Simulation summary

| Crystal | Case | Functional | Remark | Smallest bonded O–Hf distance [angstrom] | d_max(O–Hf) [angstrom] | d(O–C_ads) [angstrom] | r(H···A) as hydrogen-bond acceptor from O–H [angstrom] |
|---|---|---|---|---|---|---|---|
| OH-terminated amorphous HfO2 (6.7 OH nm⁻²) | surface O atom (bonded to 2 Hf, and to C of the adsorbate; accepting an H bond from O; 1.8 Å below the adsorbate-free surface's top heavy atom) beside intact adsorbed hexafluoroacetylacetone (enol), 0.84 nm⁻² coverage | r2SCAN+rVV10 | one small patch, and a learned potential made the glass; at best metastable, as a reacted form is lower; a bond of the surface opens | 2.21 | 2.37 | 1.39 | 2.04 |